Computed values

Task: estimate the DFT-LDA result for In₂Ga₂B₄AsP₇ (P1, triclinic) (P1 atomic arrangement with 17% mixed pairs) (remark: doubtful: it includes the strain energy of another functional's geometry).
Answer: energy relative to the P1 ordering with 32% unlike pairs 3.339 meV atom⁻¹